With MACE-MPA-0 (machine-learned potential), we obtain for YHgO6I (space group P312) an elastic tensor component C44 of 54.04 GPa, a Voigt-Reuss-Hill Poisson ratio ν_VRH of 0.337, a longitudinal sound velocity vl (polycrystalline) of 5.190 km s⁻¹, a polycrystalline shear wave velocity of 2.571 km s⁻¹ and a Debye temperature derived from elastic moduli of 355.1 K.